Simulation summary

## dissociation of adsorbed HCOOH to adsorbed COOH and H on Rh(111) with 1.9 preadsorbed acetylacetonate ligands per nm², 1.57 nm² cell, acac: acetylacetonate
harmonic transition-state theory on optB88-vdW//rev-vdW-DF2 results
remark: the same calculation in rev-vdW-DF2 missed its lab check on clean surfaces' barriers
log10 of the forward rate coefficient in s⁻¹ at 200 °C: 8.5
log10 of the forward rate coefficient in s⁻¹ at 300 °C: 9.2
log10 of the forward rate coefficient in s⁻¹ at 400 °C: 9.7
lg(k_rev/s⁻¹) at 300 °C, site-normalised, unit coverages: 2.9

## reaction Ru(Me-amd)2(CO)2* + O* → Ru(Me-amd)(CO)2* + CH3NC(CH3)(O)NCH3* on Ru(0001) precovered with 7.5 O per nm², 1.59 nm² cell, Me-amd: N,N'-dimethylacetamidinate
harmonic transition-state theory on rev-vdW-DF2 results
remark: this method missed its lab check on clean surfaces' barriers; the barrier may be far too high, as the path may not begin at the reactant's lowest pose; the barrier may be too low, as DFT didn't follow the whole path; a lower path may have been missed; only an estimate, as no saddle converged; may be too fast, as any rise to the separated fragments isn't counted
log10 of the site-normalized forward rate constant in s⁻¹ at unit coverages, 200 °C: -26.8
log10 of the site-normalized forward rate constant in s⁻¹ at unit coverages, 300 °C: -19.1
log10 of the site-normalized forward rate constant in s⁻¹ at unit coverages, 400 °C: -13.7

## Mo(C6H6)_ad → Mo_ad + C6H6_ad on O/Mo(321) (16.2 preadsorbed O atoms/nm²), slab area 1.11 × 10⁻¹⁴ cm² per cell
harmonic transition-state theory on optB88-vdW//rev-vdW-DF2 results
remark: the same calculation in rev-vdW-DF2 missed its lab check on clean surfaces' barriers; an adsorbed state may be short-lived; the surface itself rearranges; the layer rearranges into a higher form than its reference, and a lower one may exist; a lower path may have been missed; only an estimate, as no saddle converged
log10 of the forward rate coefficient in s⁻¹ at 200 °C: -5.2
log10 of the forward rate coefficient in s⁻¹ at 300 °C: -1.8
log10 of the forward rate coefficient in s⁻¹ at 400 °C: 0.4

## reaction HMe-amd* → Me-amd* + H* on Al-terminated NiAl(100), HMe-amd: N,N'-dimethylacetamidine, Me-amd: N,N'-dimethylacetamidinate
harmonic transition-state theory on optB88-vdW//rev-vdW-DF2 results
remark: the same calculation in rev-vdW-DF2 missed its lab check on barriers
log10 of the forward rate coefficient in s⁻¹ at 200 °C: 4.6
log10 of the forward rate coefficient in s⁻¹ at 300 °C: 6.2
log10 of the forward rate coefficient in s⁻¹ at 400 °C: 7.3
lg(k_rev/s⁻¹) at 300 °C, site-normalised, unit coverages: 0.5
log10 of the reaction probability per gas-surface collision at 300 °C: 0.0

## reaction Si3H8* → SiH3SiH2* + SiH3* on Si-terminated CoSi2(111) precovered with 2.7 Me-amd per nm², 1.49 nm² cell, Me-amd: N,N'-dimethylacetamidinate
harmonic transition-state theory on rev-vdW-DF2 results
remark: this method missed its lab check on clean surfaces' barriers; the layer has a lower arrangement that the search missed; the barrier may be too high, as the path starts above the reactants' lowest state; the layer rearranges into a higher form than its reference, and a lower one may exist
log10 of the forward rate coefficient in s⁻¹ at 200 °C: -0.8
log10 of the forward rate coefficient in s⁻¹ at 300 °C: 1.3
log10 of the forward rate coefficient in s⁻¹ at 400 °C: 2.9
log10 of the reactive sticking probability at 300 °C, assuming no blocking by the layer: -11.4

## the reaction Ir(C2H4)2(acac)* → Ir(C2H4)(acac)* + C2H4* on Ir(111) precovered with 2.5 acac per nm², 1.61 nm² cell, acac: acetylacetonate
harmonic transition-state theory on optB88-vdW//rev-vdW-DF2 results
remark: the same calculation in rev-vdW-DF2 missed its lab check on clean surfaces' barriers; the barrier may be far too high, as the path may not begin at the reactant's lowest pose; may be too fast, as any rise to the separated fragments isn't counted
log10 of the forward rate coefficient in s⁻¹ at 200 °C: -6.4
log10 of the forward rate coefficient in s⁻¹ at 300 °C: -3.5
log10 of the forward rate coefficient in s⁻¹ at 400 °C: -1.4
log10 of the reactive sticking probability at 300 °C, assuming no blocking by the layer: -11.9